First-principles data

When LaNiGe2Si [I4mm] is calculated with r2SCAN, the net magnetic moment μ is 0.0 μ_B/atom.